At the DFT (r2SCAN) level, an O dangling bond (backed by one Si) near the interface of SiO2 on Si0.75Ge0.25(110) strained to Si (5.8 Å into the amorphous SiO2 from interface 1) (remark: one site in one model; shallow levels aren't counted) shows a charge state stable throughout the band gap of Si0.75Ge0.25 of -1 e.

At the RPBE//rev-vdW-DF2 level, SiHF3 adsorbed on tetragonal MoSi2(110) with mixed Mo/Si termination (remark: the same calculation in rev-vdW-DF2 missed its lab check) shows a chemisorption or physisorption energy (negative if bound) of -0.51 eV and a ΔE_f (vs. HF(g), SiH4(g), H2(g)) of -4.03 eV.

At the transition-state theory on rev-vdW-DF2//r2SCAN+rVV10 level, the reaction O-H* + AlMe3 → O-AlMe2* + CH4 (AlMe3 = trimethylaluminium) at a full inhibitor layer of bis(dimethylamino)dimethylsilane (bound by SiMe2(NMe2)2 + H* → SiC4H12N* + C2H7N; 1.8 per nm²) on non-crystalline Al2O3 with 7.2 surface OH groups per square nanometer (in-plane cell area 1.11 nm², pressure of the gas 10 Pa) (remark: not checked against measurements; one patch of a glass that a learned potential made; the slab has a lower form; with estimated vibrations) shows an Arrhenius activation energy of the reaction from the adsorbed state at 250 °C of 1.02 eV, a decadic logarithm of the rate coefficient in s⁻¹ for reaction out of the adsorbed state at 250 °C of 3.2, a common logarithm of the rate coefficient for the reverse process (per second) at 250 °C of -7.1, an Arrhenius activation energy for product desorption into the gas phase at 250 °C of 0.04 eV, a log10 of the desorption rate constant of the gaseous product in s⁻¹ at 250 °C of 12.7 and a log10 of the reaction probability at 250 °C of -2.7.

At the PBE0-D3(BJ)//ωB97X-D3(BJ) level, gaseous Co(OAc) (name: (acetato)cobalt) (remark: not checked against measurements) shows a vertical ionization energy of 7.40 eV, an adiabatic ionisation energy of 7.15 eV, a vertical electron affinity (VEA) of 0.94 eV, an adiabatic EA with rearrangement of the anion of 1.19 eV and an E(neutral) − E(anion) at the rearranged anion geometry of 1.78 eV.

According to transition-state theory on optB88-vdW//r2SCAN+rVV10 (no better than guessing on published processes), the initial uptake of MoCl5 after the inhibitor butylphosphonic acid (100 Pa; a full layer wherever it stays) on clean Mo(110) compared with amorphous HfO2 with an OH density of 6.7 nm⁻² (under 10 Pa of precursor) (remark: r2SCAN+rVV10 missed its lab check on sticking probabilities; first steps on ideal surfaces, not a film's selectivity; one patch of a glass that a learned potential made; the limits are for a further step that takes 1 s or no time; this approach missed its lab check on selectivity; uptake on HfO2 may be too high) has a lower bound on the base-10 logarithm of the uptake rate on Mo(110) relative to HfO2 at 250 °C of -32.8 and an upper end of the range of log10(rate on Mo(110) / rate on HfO2) for uptake at 250 °C of 6.0.

According to r2SCAN+rVV10, Ru4/Ta(110) (most favorable lying-down configuration) has a shortest Ru-Ru bond length in the cluster of 2.81 Å, a shortest distance to a surface Ta atom of 2.40 Å, a Bader charge transfer from the cluster to the support (positive when the cluster loses electrons) of -3.34 e, a cluster-projected net spin moment, Hirshfeld scheme of 0.0 μ_B and a cluster adhesion energy referenced to the unrelaxed gas-phase cluster in its supported shape (positive means bound) of 22.64 eV.

According to rev-vdW-DF2//PBE0-D3(BJ), the gas-phase reaction CH2CHI → C2H2 + HI (remark: not checked against measurements) has a Δ_rH(298 K) of 139.4 kJ mol⁻¹.

At the DFT-PBEsol level, adsorbed atomic H on the (111) surface of Pt (space group Fm-3m) (unreconstructed, with the B step (close-packed, with a triangular microfacet), on the vicinal (332) surface with terraces 12.8 Å wide, one H per 8.3 Å of step, with H at the step, bonded to 1 Pt of the step's edge) (remark: not checked against measurements; on a coarse k-mesh; may be a saddle) shows a relative energy (lowest-energy step site set to zero) of 0.12 eV.

According to r2SCAN-D4//ωB97X-D3(BJ), electron-impact cracking of RhCl(OH) gas to RhCl⁺ + OH + 2e⁻ (remark: not checked against measurements) has a 0 K thermochemical threshold energy of 11.98 eV.

At the transition-state theory on HSE06-D3(BJ)//r2SCAN+rVV10 level, the reaction O-H* + Ru(dmpd)2 → O-Ru(dmpd)* + Hdmpd (Ru(dmpd)2 = bis(2,4-dimethylpentadienyl)ruthenium) on hydroxylated monoclinic ZrO2(-111) with 4.5 bridging OH nm⁻² (in-plane cell area 1.33 nm², pressure of the gas 10 Pa) (remark: r2SCAN+rVV10 missed its lab check on sticking probabilities; an upper limit) shows a log10 of the net rate per site in s⁻¹ at 150 °C, ignoring competing reactions of -6.1, a log10 of the net rate per site in s⁻¹ at 250 °C, ignoring competing reactions of -4.4, a log10 of the net rate per site in s⁻¹ at 350 °C, ignoring competing reactions of -3.9 and a log10 of the net rate per site in s⁻¹ at 450 °C, ignoring competing reactions of -3.6.

According to r2SCAN+rVV10, a tetragonal BaTiO3(001) thin film (space group P4mm) with vanadium (001) top and bottom electrodes shorted together (16 cation planes thick, ending in TiO2 below and BaO above, bcc V strained to fit the film, abrupt single-domain model, polarized away from the top interface, reached by spontaneous reversal from the opposite polarity, planes counted from the interface that the polarization points away from) (remark: not checked against measurements; the electrode is strained by up to 5.9%) has a N(E_F) in cation plane 7 of 0.0035 per eV per cation, a N(E_F) in cation plane 8 of 0.23 per eV per cation, a N(E_F) in cation plane 9 of 0.0028 per eV per cation, a N(E_F) in cation plane 10 of 0.21 per eV per cation, a N(E_F) in cation plane 11 of 0.0027 per eV per cation and a N(E_F) in cation plane 12 of 0.22 per eV per cation.

At the r2SCAN+rVV10 with PBEsol's Born charges and ε∞ level, perovskite (SrTiO3)_4 containing 1 substitutional Zn at Sr positions (stress-free, space group Pm, pseudocubic axes a ≤ b ≤ c, single domain at 0 K and fixed strain) (remark: this method missed its lab check; the cell is polar, so this may be a frozen ferroelectric's response; omits the quantum motion that keeps real SrTiO3 non-polar) shows an isotropic average of the static dielectric tensor of 60.0, a static dielectric constant ε_0 in the a direction of 61.0, a static relative permittivity along the b axis of 95.7 and a total (ionic + electronic) dielectric constant in the c direction of 23.4.

At the HSE06-D3(BJ)//r2SCAN+rVV10 level, the reaction O-H* + Ru(EtCp)2 → O-Ru(EtCp)* + EtCpH (Ru(EtCp)2 = bis(ethylcyclopentadienyl)ruthenium) at a full inhibitor layer of butylphosphonic acid (bound by BuPO3H2 + OH* → PC4H10O3* + H2O; 3.4 per nm²) on non-crystalline SiO2 with 4.1 surface OH groups per square nanometer (1.45 nm² periodic slab model) (remark: not checked against measurements; from a constrained structure, not a true saddle; one patch of a glass that a learned potential made; the slab has a lower form) shows a TS energy relative to separated reactants of 7.24 eV and an activation energy from the adsorbed state of 8.10 eV.

At the r2SCAN ΔSCF on r2SCAN+rVV10 geometries level, a surface Cu atom (bonded to 9 Cu, and to O of the adsorbate; 0.1 Å above the adsorbate-free surface's top heavy atom) beside intact adsorbed tBuCOOH on bare Cu(111) (coverage 1.14 per nm²) (remark: its lab check passed, but had no case like this) shows a Cu 2p3/2 core-level binding energy (CLBE, Fermi-level reference, aligned to one measured peak) of 932.46 eV, a Cu 2p3/2 relative binding energy (substrate line set to zero) of -0.34 eV, a Cu 2p3/2 CLS in the initial-state approximation, relative to the substrate peak of -0.31 eV and a final-state contribution to the Cu 2p3/2 core-level shift relative to the substrate peak of -0.03 eV.

At the PBEsol ΔSCF on r2SCAN+rVV10 geometries level, a Cl atom (bonded to 3 Mo of the surface) of the adsorbed product of the step WCl5 → WCl4* + Cl* on Mo(110) (clean surface) (adsorbed at an areal density of 0.89/nm²) (remark: its lab check passed, but had no case like this; the product may have lower forms) shows a Cl 2p3/2 core-level binding energy (CLBE, Fermi-level reference, aligned to one measured peak) of 199.37 eV.

At the HSE06-D3(BJ)//r2SCAN+rVV10 level, the etch step (*Si)2SiF2 → the surface without it + SiF2(g) (SiF2 leaving; once the site has reacted with 1 F2) on Si(100)-(2×1), with one F on each dimer atom (1.18 nm² cell) (remark: r2SCAN+rVV10 missed its lab check on desorption) shows a reaction energy including product desorption of 3.28 eV and an E_des(product) of 0.50 eV.